Computed values

Compound & Symmetry & Case & Method & net Bader charge of sulfur [e] & S Bader volume [Å^3] \\
\hline
Mo$_{2}$C & Pbcn & sulfur interstitial migration, equilibrium site S in place of an ejected C, saddle of highest energy on the (010) in-plane path, S with 6 nearest Mo and 2 nearest C, host C moved off lattice sites & r²SCAN & -1.01 & 13.6 \\